DFT results

* bare Si(100), with buckled dimers (p(2×2)) versus dried amorphous SiO2, with strained, exposed Si and 1.4 free OH per nm², initial uptake of SiHCl3 with no inhibitor, precursor pressure of 10 Pa: transition-state theory on HSE06-D3(BJ)//r2SCAN+rVV10 (no better than guessing on published processes) (remark: r2SCAN+rVV10 missed its lab check on sticking probabilities; first steps on ideal surfaces, not a film's selectivity; one patch of a glass that a learned potential made; the limits are for a further step that takes 1 s or no time; the slab has a lower form; this approach missed its lab check on selectivity; uptake on dried SiO2 may be too high) lower limit of log10 of the uptake rate on bare Si over that on dried SiO2 (400 °C) 1.5, lower limit of log10 of the uptake rate on bare Si over that on dried SiO2 (500 °C) 1.4, lower limit of log10 of the uptake rate on bare Si over that on dried SiO2 (600 °C) 1.1, upper limit of log10 of the uptake rate on bare Si over that on dried SiO2 (400 °C) 4.2, upper limit of log10 of the uptake rate on bare Si over that on dried SiO2 (500 °C) 4.8, upper limit of log10 of the uptake rate on bare Si over that on dried SiO2 (600 °C) 4.2